At the r²SCAN level, tetragonal Co14Ni (P42/mnm) shows a total magnetic moment per atom of 1.78 μB/atom.
At the r²SCAN level, triclinic NbV7O20(001) surface (P1) shows a surface energy σ of 0.17 J m⁻².